Computed values

Compound, Space group, Method, Remark, Softest optical mode frequency at q = 0 (negative if unstable) [cm-1]
FeCd2Ag, P4/mmm, DFT-HSE06, "doubtful: the cells may differ in a second way, such as a distortion that only some of them made, so their differences needn't come from the stated change", 69.70